Computed values

formula; symmetry; case; method; remark; ΔEf [eV]
Rb2HfClBr5; I4mm; neutral Br-on-Cl antisite defect (BrCl), 36-atom cell, μi = μi(pure element); hybrid DFT (HSE06); doubtful: it includes the strain energy of another functional's geometry; 0.5
In4GaP5; I-4; neutral P-on-In antisite defect (PIn), 30-atom cell, μi = μi(pure element); r²SCAN+rVV10; doubtful: it includes the strain energy of another functional's geometry; 2.8
Ca5TaN4F2; Amm2; neutral Ca vacancy defect (VCa) (5-fold site), 36-atom cell, μi = μi(pure element); MS-PBEl; doubtful: it includes the strain energy of another functional's geometry; -1.2
CaMg6ZnO8; P4/mmm; neutral Li interstitial defect (Li_i), 32-atom cell, μi = μi(pure element); hybrid DFT (HSE06); doubtful: it includes the strain energy of another functional's geometry; 4.0
V2Al3; C2/m; neutral vanadium-on-Al antisite defect (14-fold site), 30-atom supercell, V-rich conditions; DFT (r2SCAN); -; 0.2
TiNbZnSn; Pmmm; neutral Sn vacancy defect (VSn), 32-atom cell, μi = μi(pure element); PET-MAD-S 1.6 (machine-learned potential); -; 2.7
Sr2Au2Al; C2/m; neutral Sr vacancy defect (VSr) (8-fold site), 30-atom cell, μi = μi(pure element); DFT-PBEsol; -; 1.8
Y2Pt3AlSi4; P-4m2; neutral Pt-on-Y antisite, 30-atom cell, from the pure elements; PET-OMat-S (machine-learned potential); -; 3.1
FrSnBr3; Pm-3m; neutral Fr vacancy defect (VFr), 35-atom cell, μi = μi(pure element); hybrid DFT (HSE06); doubtful: it includes the strain energy of another functional's geometry; 3.5
CdZnTe2; P1; neutral Cd vacancy (site 4 of 4), 32-atom cell, from the pure elements; DFT-PBEsol; -; 2.3
Sn2Ge3SSe4; Cm; neutral Ge vacancy defect (VGe) (site 2 of 3), 30-atom cell, μi = μi(pure element); TM; doubtful: it includes the strain energy of another functional's geometry; 0.2
Cu4TlS3; P4/mmm; neutral S vacancy defect (VS) (8-fold site), 32-atom cell, μi = μi(pure element); DFT (r2SCAN); -; 2.3